Computed values

- MoI4* → MoI3* + I* on H-precovered, Si-terminated Mo3Si(110) (14.8 H/nm²), lateral cell area: 1.35 nm²: harmonic transition-state theory on r2SCAN+rVV10//rev-vdW-DF2 (remark: the same calculation in rev-vdW-DF2 missed its lab check on clean surfaces' barriers; the layer rearranges into a higher form than its reference, and a lower one may exist; may be too fast, as any rise to the separated fragments isn't counted) log10 of the reaction probability per collision from the gas (300 °C, if the layer doesn't block it) 0.0
- monoclinic Ga2O3, In on the Ga site complexed with Mg on the Ga site (InGa–MgGa), charge 0, spin 1/2, on the Ga site with 6 O at a mean 2.00 Å and the Ga site with 6 O at a mean 2.00 Å, about C1 symmetry, nucleus: In with 6 O at 2.08 to 2.20 Å, part of the defect, 4.8 Å from the atom with the most spin: PBEsol on HSE06 geometries (remark: the isotropic part lacks core polarization) isotropic ¹¹⁵In hyperfine coupling a -13.0 MHz, axial ¹¹⁵In hyperfine coupling b (A∥ = a + 2b) 0.68 MHz
- interstitial H near the interface of pseudomorphic In0.5Ga0.5As on InP(001), 3.1 Å into the In0.5Ga0.5As from interface 1, bonded to 1 As at charge +1, bonded to 1 Ga at charge -1: TASK (remark: one site in one model; one charge is only metastable; the same calculation in HSE06 missed its lab check) transition level above valence band of In0.5Ga0.5As (+1/0) 1.08 eV
- gaseous pyrrole, N atom (bonded to H and 2 C), isolated molecule: all-electron r2SCAN ΔSCF on r2SCAN+rVV10 geometries core-level N 1s binding-energy shift (relative to N bonded to 3 H in gaseous NH3) 0.66 eV
- amorphous oxide of In and Zn in the atomic ratio 1:3, In atom (bonded to 5 O; 3.64 Å from the defect) at an O vacancy holding two H (charge 0; as two H on metals; the missing O was bonded to 4 Zn; nearest metals Zn at 1.7 Å, Zn at 2.0 Å, Zn at 2.5 Å, Zn at 3.1 Å and Zn at 3.4 Å): LAK on r2SCAN geometries (remark: such values missed their lab check, which had only other elements; a learned potential made the glass; includes a lasting rearrangement of the glass) quadrupole coupling C_Q of ¹¹⁵In -114 MHz
- (Ga, P) co-doped monoclinic Hf0.5Zr0.5O2 (P21/c) with 3.12% Ga and 3.12% P on the cation sites, relaxed lattice parameters and positions (zero stress), one Hf15Zr15GaPO64 SQS, no configurational averaging: DFT-r2SCAN mean static permittivity (at fixed strain) 19.0, lowest principal static permittivity (at fixed strain) 15.9, middle principal static permittivity (at fixed strain) 19.5, highest principal static permittivity (at fixed strain) 21.5
- Be-substituted GaAlAs2 (P-4m2, 6.25% of Ga atoms replaced, dopant density 6.8×10²⁰ cm⁻³), ordered alloy supercell, periodic charge-neutral doping, pristine r2SCAN lattice constants, SOC not included: TASK on r2SCAN geometries (remark: not checked against measurements) band velocity relative to the undoped band's (corrected for the array's band folding, at the Fermi surface) 0.99, spectral weight kept by the unfolded band (at the Fermi surface) 98 %, share of the band on Be (at the Fermi surface) 0.8 %, share of the band on the replaced atom before doping (at the Fermi surface) 0.9 %
- uncovered (110) face of molybdenum, band of the C-H stretch of CH bonded to two C and Mo (the higher in wavenumber of 2 such; 2 modes per cell) at the reacting site after the step aniline → NHPh* + H* (aniline dissociates at a bond to H), A_cell = 1.1 nm²: r2SCAN+rVV10 (remark: the product may have lower forms) mean length of the stretching bonds 1.085 Å, Cartesian force constant between the bond's two atoms (along the bond) 32.4 eV/Å²
- antiferrodistortive TiSrO3, Ir on the Ti site (IrTi), charge +1, spin 1, about C1 symmetry, nucleus: O with 1 Ti at 1.94 Å, 1 Ir at 1.98 Å and 2 Sr at 2.68 to 2.69 Å, 1.98 Å from the atom with the most spin: PBEsol on HSE06 geometries (remark: some of the distortion may be the host's own) isotropic ¹⁷O hyperfine coupling a -0.25 MHz, axial ¹⁷O hyperfine coupling b (A∥ = a + 2b) -3.75 MHz, quadrupole coupling eQVzz/h of ¹⁷O -4.96 MHz, net spin on the atom (in its Voronoi cell) 0.053 electrons
- dissociation of adsorbed SiH2I2 into SiHI2* and H* on Ni-terminated δ-Ni2Si(100) (lattice parameters b < a < c) bearing 13.4 Si atoms per nm², lateral cell area: 1.05 nm²: RPBE//rev-vdW-DF2 (remark: the surface itself rearranges) reverse activation barrier from the separately adsorbed products 1.93 eV, energy of the transition state relative to the gas-phase reactant 0.75 eV
- amorphous In-Ga-Zn oxide (In:Ga:Zn = 1:4:1), Ga atom (bonded to 4 O at 1.82 to 1.86 Å) (the lower in coupling of 2 such), defect-free, quenched sample 7: LAK on r2SCAN geometries (remark: such values missed their lab check; a learned potential made the glass) quadrupole coupling C_Q of ⁷¹Ga 4.4 MHz
- (101) surface of α-cristobalite SiO2 with 4.9 Q³ silanols/nm², band of the antisymmetric C-H stretch of CH3 bonded to O (6 modes per cell) at the reacting site before the step O-Hf(OMe)3* + H2O → O-Hf(OH)(OMe)2* + MeOH (earlier: Hf(OMe)4 monomer binds at O-H and loses OMe as MeOH), A_cell = 1.6 nm²: r2SCAN+rVV10 (remark: such values missed their lab check in r2SCAN+rVV10) harmonic wavenumber of the band's lowest mode 3053 cm-1, harmonic wavenumber of the band's highest mode 3075 cm-1
- amorphous indium gallium zinc oxide with an atomic ratio of In:Ga:Zn = 2:1:1, O atom (of a hydroxyl; neighbours Zn at 2.00 Å (which has 5 O), In at 2.18 Å (6 O), In at 2.25 Å (6 O); H at 1.007 Å; 1.01 Å from the defect) at interstitial H (charge +1; as a hydroxyl; nearest metals Ga at 2.4 Å, In at 2.5 Å, Zn at 2.6 Å, In at 2.6 Å and Zn at 3.0 Å), 1 eV smearing, energy calibration from the experimental ZnO peak position: r2SCAN with a full core hole (remark: not checked against measurements; a learned potential made the glass) peak cross-section of the O K-edge absorption (the only peak) 1.46 Mb
- rutile (TiO2), Pt on the Ti site (PtTi), total spin moment of 2 μB in the +2 charge state and 1 μB in the +1 charge state: DFT-HSE06 (remark: the spin is unsure; depends on the cell's size; the host also self-traps holes; such barriers missed their lab check, and real ones can be far lower) classical capture barrier from the configuration-coordinate curves (hole capture at charge +1) 0.02 eV, Marcus capture barrier (hole capture at charge +1) 0.03 eV
- the reaction CH2CCH(CH2)O* + O* → CH2CH(O)CCH* + OH* on Ir(100): harmonic transition-state theory on RPBE//rev-vdW-DF2 log10 of the forward rate constant in s⁻¹ (200 °C, per site at unit coverages) 4.6, log10 of the forward rate constant in s⁻¹ (300 °C, per site at unit coverages) 6.0, log10 of the forward rate constant in s⁻¹ (400 °C, per site at unit coverages) 7.0, log10 of the backward rate constant in s⁻¹ (300 °C, per site at unit coverages) 4.0
- C diffusion along the Ir(111)/Ti-terminated TiN(111) coincidence interface, coincidence-site match of 16:13 surface cells, θ = 13.9°, TiN strain 0.8%, 0.8%: RPBE (remark: the same calculation in r2SCAN missed its lab check; an idealized interface; metastable, as the host can rebuild around the defect) segregation energy from its most stable site in bulk Ir (negative if bound) -2.00 eV
- the aqueous cleavage of the Ge-O bond of Ge(SiH3)3-OH (a cluster model of SiGe) by H2O2 (keeping its O-O bond), 3 further explicit waters, etchant at 1 mol/L, direct path with no adduct: PBE0-D3(BJ)/SMD//B3LYP-D4 (remark: this method missed its lab check; the change with temperature is unreliable) log10 of the Eyring rate per bond in s⁻¹ (80 °C, 1 mol/L of etchant) -3.3
- cubic Sc2O3 [Ia-3], diffusion of interstitial Zn, path: the lowest for long-range travel, charge +2: DFT-PBEsol (remark: not checked against measurements) migration barrier 0.74 eV, migration volume (positive if pressure raises the barrier) 5.1 Å³, slope of the migration barrier with tensile biaxial strain in the (001) plane (minimum over orientations) -95 meV/%, slope of the migration barrier with tensile biaxial strain in the (001) plane (maximum over orientations) -33 meV/%, slope of the migration barrier with tensile strain under uniaxial stress along [110] (minimum over orientations) -79 meV/%, slope of the migration barrier with tensile strain under uniaxial stress along [110] (maximum over orientations) 39 meV/%
- amorphous Ga-Zn oxide (Ga:Zn = 1:5), O atom (bonded to 1 Ga and 3 Zn; 3.62 Å from the defect) at an O vacancy (charge +2; the missing O was bonded to 2 Ga and 1 Zn; nearest metals Ga at 2.1 Å, Zn at 2.6 Å, Zn at 3.0 Å, Ga at 3.3 Å and Zn at 3.4 Å): LAK on r2SCAN geometries (remark: such values missed their lab check; a learned potential made the glass; the sign means little, as η is near 1) quadrupole coupling C_Q of ¹⁷O -2.80 MHz
- HfB2 [P6/mmm], Cl trapped at a vacancy of B, Cl next to 1 B: DFT-r2SCAN vibrational energy ħω of Cl in the fixed host (lowest of three modes) 39 meV, vibrational energy ħω of Cl in the fixed host (middle of three modes) 40 meV, vibrational energy ħω of Cl in the fixed host (highest of three modes) 48 meV
- Ni on the Sc sublattice at the Σ5 (310)[001] symmetric tilt GB of Cu3Au-type Al3Sc, Γ = 1/1.06 atoms/nm²: RPBE (remark: not checked against measurements) Rice-Wang change in the work of separation per solute atom (negative if embrittling) (solute left where the cleavage finds it) 0.64 eV
- theta-Al2O3, Ga on the Al site complexed with an O vacancy defect (GaAl–VO), charge -1, spin 1/2, on the Al site with 4 O at a mean 1.77 Å and the O site with 3 Al at a mean 1.79 Å, about C1 symmetry, nucleus: Al with 5 O at 1.89 to 2.05 Å, with the most spin: PBEsol on HSE06 geometries (remark: the isotropic part lacks core polarization) isotropic ²⁷Al hyperfine coupling a 621 MHz, axial ²⁷Al hyperfine coupling b (A∥ = a + 2b) 18.3 MHz
- inward migration of fluorine at the Si/Ti-terminated (210) surface of TiSi, axes b < c < a, the most weakly bound atom of an adsorbed layer of 10.3 F atoms/nm² (10 per cell), with the others left on the surface, from its most stable site on the surface to that up to 2.15 Å deep: r2SCAN+rVV10 + harmonic transition-state theory on rescaled rev-vdW-DF2 geometries and vibrations (remark: not checked against measurements; metastable, as a structure with a displaced host atom lies lower) log10 of the rate constant in s⁻¹ (200 °C) -14.3, log10 of the rate constant in s⁻¹ (300 °C) -9.6, log10 of the rate constant in s⁻¹ (400 °C) -6.3
- baddeleyite-type HfO2, Sc on the Hf site complexed with an interstitial H atom (Sc(Hf)–H(i)), lowest-energy configuration for each charge state: HSEsol (remark: not checked against measurements) lowest principal value of the elastic dipole (positive if it expands the crystal) (charge 0) -2.2 eV, middle principal value of the elastic dipole (positive if it expands the crystal) (charge 0) -0.6 eV, highest principal value of the elastic dipole (positive if it expands the crystal) (charge 0) 2.6 eV
- amorphous oxide of Ga and Zn in the atomic ratio 1:1, Zn atom (bonded to 4 O; 3.22 Å from the defect) at an O vacancy (charge 0; the missing O was bonded to 3 Ga; nearest metals Ga at 1.5 Å, Ga at 1.9 Å, Ga at 2.1 Å, Zn at 3.2 Å and Zn at 3.6 Å): HSE06 on r2SCAN geometries (remark: such values missed their lab check; a learned potential made the glass; includes a lasting rearrangement of the glass; the sign means little, as η is near 1) quadrupole coupling C_Q of ⁶⁷Zn 26.4 MHz
- ZnEt2 adsorbed on graphite(0001), coverage 0.77 per nm², intact: r2SCAN+rVV10 net Bader charge on the adsorbate 0.00 e, work function change on adsorption 0.04 eV
- amorphous oxide of In and Ga in the atomic ratio 3:1, In atom (bonded to 6 O at 2.08 to 2.56 Å), quenched, defect-free, sample ID 6: r2SCAN with semicore states (remark: such values missed their lab check, which had only other elements; a learned potential made the glass; the sign means little, as η is near 1) quadrupole coupling C_Q of ¹¹⁵In 186 MHz
- aqueous In(OH)2(H2O)-PH2 + OH⁻ reaction (In–P cleavage, InP cluster model), microsolvated with 1 extra H2O, 1 mol·L⁻¹ etchant, hydrolysis mechanism: LC-ωPBE-D3(BJ)/SMD//B3LYP-D4 (remark: this method missed its lab check; the metal has fewer neighbors than in many solids, so may react far more easily than its film; the metal may hold too few waters; with so few waters the barrier may be far off; ωB97M-V's barriers on metals are below measured ones) Gibbs energy barrier at 25 °C (largest rise from the reactants or any minimum reached first) 108.6 kJ/mol, log10 of the Eyring rate per bond in s⁻¹ (25 °C, 1 mol/L of etchant) -6.2
- TaN [P-6m2], vacancy-mediated migration of Sn, on the N sublattice, in a pair with one N vacancy: DFT-r2SCAN (remark: not checked against measurements; may not be converged with the cell's size; a structure wasn't relaxed in its final electronic state) solute-vacancy binding energy (positive if they attract) 0.76 eV
- ZnO (P63mc) at a doping level of 2.6×10²¹ cm⁻³ (6.25% substitution of Zn by Ta), dopants neutral and periodically arranged, cell fixed at undoped r2SCAN, Wyckoff site symmetry 1, no SOC: HSE06 on r2SCAN geometries (remark: not checked against measurements) calculated band gap of the undoped host 2.514 eV
- bare β-Mo2N(001), ordered monolayer of the phosphonic acid C12H27O3P (R-PO(OH)2 → RPO3H* + ½ H2, R = dodecyl), 3.69 molecules per nm², 2 per cell: rev-vdW-DF2 (remark: this kind of calculation missed its lab check; r2SCAN+rVV10's magnetism here may be an artefact; such changes were mostly too negative; protons moved, so the layer isn't quite the equation's product) change in work function on coating -1.18 eV
- (001)-oriented ferroelectric PbZr0.5Ti0.5O3 film (P4mm) sandwiched between short-circuited iridium-terminated IrAl(001) electrodes, 16 cation planes thick, ending in (Zr,Ti)O2 below and PbO above, ordered alloy, CsCl-type IrAl strained to fit the film, abrupt single-domain model, at the top electrode: PBEsol on r2SCAN+rVV10 geometries (remark: the same calculation in r2SCAN+rVV10 missed its lab check; the electrode is strained by up to 5.7%; sensitive to the k-mesh; carriers spilled into the film in r2SCAN+rVV10, so barriers and fields reflect a pinned band edge, not the interface; includes any change in the interface's bonding) change in the electron barrier on polarization switching (pointing away from the electrode minus toward it) 0.18 eV